DFT results

LuHgIn (space group P-62m), (10-12) surface; r²SCAN; work function: 4.0 eV
Hf6NiBi2 (space group P-62m), (10-10) surface, no spin; r²SCAN; work function: 4.0 eV
BaRhSn4 (001) surface (space group No. 51); r²SCAN; work function: 2.5 eV
A15 Nb3Ir (310) surface; r²SCAN; work function: 4.1 eV
Sc2Ti3Ge4 (100) surface (space group No. 14); r²SCAN; work function: 4.8 eV
Pt6B (021) surface (space group No. 15); r²SCAN; work function: 5.5 eV
Nb2Fe3Al (10-10) surface (space group No. 194); r²SCAN; work function: 4.3 eV
Ti5InSb2 (112) surface (space group No. 140); r²SCAN; work function: 3.7 eV
Zr3Sb (110) surface (space group No. 82); r²SCAN; work function: 3.4 eV
LaNi2In2 (112) surface (space group No. 129), NM calculation; r²SCAN; work function: 3.9 eV
TaW3 (110) surface (space group No. 71); r²SCAN; work function: 4.4 eV
Ba2Rh2Sn (space group Immm), (001) surface; r²SCAN+rVV10; work function: 1.8 eV
Gd2RhIr (331) surface (space group No. 225); r²SCAN; work function: 3.3 eV
La3Sb2O (space group Pnma), (111) surface; r²SCAN+rVV10; work function: 2.8 eV
Hf2CuGe4 (061) surface (space group No. 63); LDA; work function: 4.7 eV
Nb2RuAl3 (21-30) surface (space group No. 194); r²SCAN; work function: 4.2 eV
Fe2Al9 (111) surface (space group No. 14); r²SCAN; work function: 4.1 eV
Ag3Te2S (100) surface (space group No. 63); r²SCAN+rVV10; work function: 5.4 eV
RhCu4 (01-12) surface (space group No. 166); r²SCAN; work function: 4.7 eV
Ag4Se5S (001) surface (space group No. 59); r²SCAN; work function: 5.2 eV
NiRh3 (10-11) surface (space group No. 194); r²SCAN; work function: 4.7 eV
Sc8N5 (space group R-3m), (10-17) surface; r²SCAN; work function: 3.1 eV
MgHf4N5 (310) surface (space group No. 87); r²SCAN; work function: 1.9 eV
VNi (101) surface (space group No. 123), NM calculation; r²SCAN; work function: 4.9 eV
FeAu4 (space group I4/m), (301) surface; r²SCAN; work function: 4.7 eV
BaPd3Au2 (11-20) surface (space group No. 191); r²SCAN; work function: 3.9 eV
Cs2HgAsI6 (110) surface (space group No. 225); r²SCAN+rVV10; work function: 4.9 eV
LiRuIn2 (331) surface (space group No. 225); GGA-PBEsol; work function: 4.0 eV
Nb4Ni4Si7 (space group I4/mmm), (321) surface, no spin; r²SCAN; work function: 4.4 eV
Ho6Tl2C (110) surface (space group No. 225); r²SCAN; work function: 3.3 eV
Ba4LaO5 (001) surface (space group No. 87); r²SCAN; work function: 2.5 eV
HfNi2Si3 (001) surface (space group No. 139), NM calculation; r²SCAN; work function: 5.4 eV